| Crystal | Functional | Remark | Result |
|---|---|---|---|
| P2₁/c MoO₂ (101̄)/P2₁/m HfSe₃ (001) junction | r²SCAN+rVV10 | this method failed a lab check: work of separation | W_sep 0.25 J/m² |
| Pnnm RuAs2(010) on R-3m KTbS2(0001) | r²SCAN+rVV10 | - | W_sep 0.31 J/m²; shortest nearest-neighbor distance across the interface 3.23 Å; interface dipole potential step ΔV 2.83 eV |
| I4₁/amd Mo₂N (100)/I4/mmm Pr₂O₂Te (102) junction | r²SCAN+rVV10 | this method failed a lab check: work of separation | W_sep 1.33 J/m² |
| Al (111)/V-terminated V₂AlC (0001) interface | r²SCAN+rVV10 | this method failed its lab check | W_sep 4.52 J/m²; W_adh (upper limit 2 × metal surface energy) 2.06 J/m²; wetting angle 0 degrees |